crystal; space group; method; calculated direct gap E_g,dir [eV]
ZnCdSn2P3As; P1; DFT (PBEsol); 0.337